With DFT-LDA, we obtain for Br4 Ca4 Ge1 in #215 an enthalpy of formation of -1.55 eV atom⁻¹.
With GGA-PBE, we obtain for Cl1 N1 Zn2 in #156 (remark: doubtful: it includes the strain energy of another functional's geometry) an enthalpy of formation of -0.27 eV atom⁻¹.
Calculations on Mo1 Na2 O6 Zr1 in #146 with GGA-PBE (remark: doubtful: it includes the strain energy of another functional's geometry) yield an enthalpy of formation of -2.35 eV atom⁻¹.
With GGA-PBEsol, we obtain for Co8 Ge1 Si7 in #8 an enthalpy of formation of -0.57 eV atom⁻¹.
Calculations on Mo6Cr6Fe in R-3m with GGA-PBE yield an enthalpy of formation of 0.08 eV atom⁻¹.
With GGA-PBE, we obtain for Bi2 C1 Te1 in #8 an enthalpy of formation of 0.76 eV atom⁻¹.
With GGA-PBEsol, we obtain for Cd3 Hg1 Se4 in #65 an enthalpy of formation of -0.37 eV atom⁻¹.
Calculations on S1 Se1 Te2 Zr2 in #156 with optB88-vdW yield an enthalpy of formation of -1.33 eV atom⁻¹.
With r²SCAN, we obtain for Hf5 Nb3 in #6 (remark: doubtful: it includes the strain energy of another functional's geometry) an enthalpy of formation of 0.19 eV atom⁻¹.
Calculations on HgSO4 in Pmn21 with PW91 (remark: doubtful: it includes the strain energy of another functional's geometry) yield an enthalpy of formation of -1.06 eV atom⁻¹. In experiments on it, the formation enthalpy is -707.5 kJ/mol (298 K).
Calculations on LiMnNiF6 in C2/c with PBE+U yield an enthalpy of formation of -2.71 eV atom⁻¹.
Calculations on ZrNb4AlN6 in P3m1 with GGA-PBEsol yield an enthalpy of formation of -1.32 eV atom⁻¹.